{"formula": "orthorhombic perovskite CaCrO3", "xc": "GGA-PBEsol", "shear modulus [GPa]": 102, "Young's modulus [GPa]": 262}
{"formula": "Na2Al2(PO4)2(SO4)", "sg": "Cc", "xc": "r2SCAN+rVV10", "shear modulus [GPa]": 66, "Young's modulus [GPa]": 168}